Computed values

rev-vdW-DF2//r²SCAN+rVV10 gives 1,2-ethanedithiol adsorbed on clean TiN(100) (simulation cell cross-section 1.16 nm²) (remark: not checked against measurements; its electronic state is in doubt) an energy change on adsorption of the intact molecule (negative if bound) of -1.10 eV.

ωB97M-V//ωB97X-D3(BJ) gives e + WF(NH2) → F + W(NH2)+ + 2e (dissociative ionization, gas phase) (remark: not checked against measurements; a ground state's spin is unsure) a 0 K thermochemical limit for the reaction of 13.11 eV.

r²SCAN+rVV10 predicts that the etch step (*O)SiF3 + H2O(g) + H2O(g) → *OH + H2O(g) + SiF3(OH)(g) (H2O breaking the last Si-O back bond, with a second H2O as the proton's relay; once the site has reacted with 2 HF) on noncrystalline SiO2 surface with 4.1 OH per 100 Å² (Si site, reactant r(Si-F) = 1.56, 1.57, 1.57 Å and r(Si-O) = 1.60 Å, rupture of the 1.60 Å bond, A_cell = 1.45 nm²) (remark: one patch of a glass that a learned potential made; one site of one small amorphous model; the surface is metastable, as it has a lower form) has a slab valence band maximum (VBM) including surface states, relative to vacuum, before reaction of -8.19 eV, an energy of the lowest unoccupied state of the initial slab, referenced to vacuum of -1.76 eV, an E_HOMO of the reacted slab (E_vac = 0, any gas product removed) of -7.96 eV and a bottom of the slab's unoccupied states relative to vacuum at the end of the step, with any evolved gas removed of -1.52 eV.

ωB97M-V/SMD//B3LYP-D4 with 12 explicit outer waters gives [Ge(C2H3O2)(OH)5]²⁻(aq) (octahedral, singlet, ligand bound by 1 carboxyl O; ligand, in any protonation state: acetate) a sum of IAO charges on the outer-shell water molecules of -0.77 e.

rev-vdW-DF2 gives the reaction CHNH2* → CHNH* + H* on Al/Co-terminated CoAl(110) a r(N···H) of the scissile bond in the transition structure of 1.31 Å, a ν_imag of the transition state (magnitude, slab frozen) of 1025 cm-1, a Bader charge on the adsorbate in the transition state (net) of -0.49 e and a zero-point energy correction to the forward activation energy of -0.18 eV.

r2SCAN predicts that a Ga atom (bonded to 4 O; 2.57 Å from the defect) at interstitial H (charge +1; as a hydroxyl; nearest metals In at 2.5 Å, Ga at 2.6 Å, Ga at 2.7 Å, Zn at 2.7 Å and In at 3.0 Å) in amorphous InGaZnO4 (remark: such values missed their lab check; a learned potential made the glass) has a NQCC C_Q for Ga-71 of -18.4 MHz and an electric-field-gradient (EFG) asymmetry η of 0.70.

transition-state theory on PBE0-D3(BJ) predicts that the gas-phase reaction Zr(OMe)4 → ZrH(OMe)3 + HCHO (remark: not checked against measurements; the saddle lies below the separated products) has a log10(k∞/s⁻¹) at 200 °C of -12.7, a log10(k∞/s⁻¹) at 300 °C of -7.9 and a log10(k∞/s⁻¹) at 400 °C of -4.5.

PBEsol on r²SCAN+rVV10 geometries predicts that the 8-formula-unit anatase TiO2 supercell with 1 Sn substituted for Ti ((001) film, -2% epitaxial strain, P-42m phase, ideal anatase axes, a ≤ b) (remark: not checked against measurements; its symmetry isn't settled) has an average Born effective charge of O along the a axis of -3.07 e, a mean Born charge of oxygen in the b direction of -3.07 e and an average Born effective charge of O along the c axis of -2.64 e.

DD-r²SCAN gives the Au interstitial in m-HfO2 (total spin moment of 0 μB in the +1 charge state and 1 μB in the 0 charge state) (remark: one charge is never the lowest (negative U); such values missed their lab check) an E_rel (q = +1, from the q = 0 geometry) of 1.21 eV, a S (q = +1, from the q = 0 geometry) of 32, an accepting-mode phonon energy ħΩ for charge state +1, along the +1/0 configuration coordinate of 32 meV, an E_rel (q = 0, from the q = +1 geometry) of 1.25 eV, a S (q = 0, from the q = +1 geometry) of 35 and an accepting-mode phonon energy ħΩ for charge state 0, along the +1/0 configuration coordinate of 31 meV.

r2SCAN predicts that the N interstitial adjacent to P replacing Si in 4H-SiC (4H polytype, charge 0, Cs symmetry, local vibrational mode: the 3rd highest of 3, mostly of atoms other than the defect's N and P, in a phonon gap) (remark: its lab check passed, but had no case like this) has a mode frequency (harmonic) of 670 cm-1 and a harmonic vibrational frequency with carbon-13 substituted for carbon-12 at a neighbouring site 1.82 Å from the defect's phosphorus atom of 661 cm-1.

HSE06 (relaxed in HSE06) gives H_i in a-In-Zn-O (In:Zn = 5:1) (remark: a learned potential made the glass; not checked against measurements; the RPA puts such levels lower in energy; some of its traps are shallow in r2SCAN, and may ionise in a larger cell) a site-to-site variation (standard deviation) of the +1/-1 defect level of 0.22 eV and a standard deviation of the (+1/-1) charge transition level over sites, after any downhill hop in each charge state of 0.21 eV.

ωB97M-V/SMD//B3LYP-D4 with no outer waters gives aqueous [BF2(OH)(H2O)] (tetrahedral, singlet) a minimum boron–fluorine Wiberg bond index of 0.74, a maximum B–F Wiberg bond index of 0.75, a B–hydroxido Wiberg BO of 0.90 and a B–O(water) Wiberg bond order of 0.50.

transition-state theory on HSE06-D3(BJ)//r²SCAN+rVV10 gives the reaction [C6H4S]H* + RuO4 → [C6H4S]ORuO2(OH)* at a full inhibitor layer of benzenethiol (bound by PhSH + NH2* → C6H5S* + NH3; 3.4 per nm²), less one molecule per cell, on amorphous Si3N4 with 4.3 NH2 and 4.3 NH per nm² (1.16 nm² cell, gas at 10 Pa) (remark: not checked against measurements; from a constrained structure, not a true saddle; its edge-sharing tetrahedra may be unusually reactive; one patch of a glass that a learned potential made; the slab has a lower form; the true top may be higher; with estimated vibrations) a log10 of the net rate per site in s⁻¹ at 150 °C, for this reaction in the absence of competing ones of -5.2, a log10 of the net rate per site in s⁻¹ at 250 °C, for this reaction in the absence of competing ones of -4.2 and a log10 of the net rate per site in s⁻¹ at 350 °C, for this reaction in the absence of competing ones of -3.5.

LDA on r²SCAN+rVV10 geometries gives a free-standing (101) slab of polar orthorhombic (Pca21) Hf0.5Zr0.5O2 with 8 cation layers (2 H2O adsorbed for every 37 Å² of each face, alternately stacked Hf and Zr planes, polar direction parallel to c) (remark: not checked against measurements; includes the effect of the field from its faces' net charge; it may have no barrier to the lower form; only metastable) a surface excess energy per unit area relative to the parent crystal and gaseous H2O at 0 K, averaged over both sides of 0.352 J m-2 and an energy measured from the monoclinic (P21/c) bulk and a reservoir of free H2O at 0 K of 144.4 meV per cation.

HSE06 predicts that HfPtAl (P-62c) (DFT-r2SCAN optimised crystal structure) has a ballistic conductance per unit area across the (0001) plane of 0.316 ×10¹⁵ S/m², a ballistic conductance per unit area across the (10-10) plane of 0.157 ×10¹⁵ S/m², a ballistic conductance per unit area across the (11-20) plane of 0.159 ×10¹⁵ S/m² and a ballistic conductance per unit area across the (10-11) plane of 0.248 ×10¹⁵ S/m².

rev-vdW-DF2 gives the reaction AlI3* → AlI2* + I* on Cu(111) (remark: this method missed its lab check; it probably has a faster way to split) an Ea from the adsorbed reactant of 0.08 eV and a transition-state level on the energy profile, with the gas-phase reactant as zero of -2.28 eV.

HSE06 on r²SCAN geometries gives an O atom (bonded to 3 In and 1 Zn; 3.15 Å from the defect) at interstitial H (charge -1; as H on metal; nearest metals In at 1.8 Å, In at 2.0 Å, Ga at 2.1 Å, In at 2.6 Å and In at 3.5 Å) in amorphous InGaZnO_x (In/Ga/Zn molar ratio 4/2/3) (remark: such values missed their lab check; a learned potential made the glass; usually not the lowest form at this charge) a ¹⁷O quadrupolar coupling constant C_Q of 2.36 MHz.

TASK gives interstitial H near the interface of HfO2/SiO2 on Si(110) (0.1 Å into the amorphous SiO2 from interface 3, the second interface of SiO2 with HfO2, bonded to 1 O at charge +1, bonded to 2 Hf at charge -1) (remark: one site in one model; the same calculation in HSE06 missed its lab check) a thermodynamic transition level ε(+1/-1) relative to the Si valence band maximum of 0.75 eV.

optB88-vdW//rev-vdW-DF2 gives the reaction Mo(C6H6)2* + O* → Mo(cyclo[CCHCHCHCHCH])(C6H6)* + OH* on Mo(110) precovered with 9.1 O per nm² (cell cross-section 1.75 nm^2) (remark: the same calculation in rev-vdW-DF2 missed its lab check on clean surfaces' barriers; the barrier may be far too high, as the path may not begin at the reactant's lowest pose; the clean surface's cell may differ in width) a ΔΔE_TS (covered − clean, each vs. gas phase) of 1.03 eV.

PBE0-D3(BJ)//ωB97X-D3(BJ) predicts that the reaction RuOI2(g) + e⁻ → RuOI⁺(g) + I⁻(g) + e⁻ (remark: not checked against measurements; a ground state's spin is unsure) has a 0 K thermochemical limit for the reaction of 8.41 eV.

r²SCAN on r²SCAN+rVV10 geometries predicts that a Cl atom (bonded to Ta; accepting an H bond from O; one of 4 alike) of intact adsorbed TaCl5 on non-crystalline Al2O3 carrying 7.2 OH per nm² of surface (areal coverage of 0.90 per square nanometer) (remark: one small patch, and a learned potential made the glass; the surface is metastable, as it has a lower form; a bond of the surface opens) has a ground-state QTAIM charge of Cl of -0.65 e, a QTAIM charge of Cl in the presence of the core hole, including the hole's charge of 0.04 e, a screening electrons gained by the adsorbate with the core hole (Bader count, which overstates charge transfer) of 0.13 and a max–min spread in initial-state Cl 2p3/2 chemical shifts among like atoms of 0.33 eV.

transition-state theory on rev-vdW-DF2//r²SCAN+rVV10 predicts that the etch step (*Si)2(*SiCl)SnCl + Cl2(g) → (*Si)(*SiCl)SnCl2 + *SiCl (Cl2 breaking the Sn-Si back bond; Sn in place of the reacting Si atom) on Si(100)-(2×1), with one Cl on each dimer atom (1.18 nm² cell) (remark: r2SCAN+rVV10 missed its lab check on barriers; a higher saddle may lie on the way; a lower path may exist) has a log10(r/s⁻¹) for barrier crossing per vacant site from the gas at 1 Torr and 25 °C of -2.0, a log10(r/s⁻¹) for barrier crossing per vacant site from the gas at 1 Torr and 250 °C of -0.3, a log10(r/s⁻¹) for barrier crossing per vacant site from the gas at 1 Torr and 600 °C of 0.8, a log10 of the elementary-step rate constant in s⁻¹ from the adsorbed state at T = 25 °C of 4.5 and a log10 of the elementary-step rate constant in s⁻¹ from the adsorbed state at T = 250 °C of 7.5.

PBE0-D3(BJ)//ωB97X-D3(BJ) gives the gas-phase dissociative ionization e⁻ + GeMe3(OSiH3) → GeMe2(OSiH3) + CH3⁺ + 2 e⁻ (remark: not checked against measurements) a 0 K thermochemical limit for the reaction of 13.34 eV.

HSE06 gives V_N near the Si4O5N2/Si(001) interface (4.1 Å from interface 1 in a-Si4O5N2, coordinated by 3 Si) (remark: one site in one model; shallow levels aren't counted; the defect moves or rebonds away from this site; includes a wider rearrangement of the stack) a ground-state charge state in the p-type limit (EF at the Si VBM) of 1 e and a stable charge state at the Si CBM of -1 e.